At the LAK on r2SCAN geometries level, an O atom (bonded to 2 In and 2 Ga at 1.86 to 2.50 Å) in a-InGaZnO$_4$ (cooling rate 270 K/ps) (non-defective cell, melt-quench realization 2) (remark: such values missed their lab check; a learned potential made the glass) shows a ¹⁷O NMR quadrupolar coupling parameter C_Q of 3.51 MHz.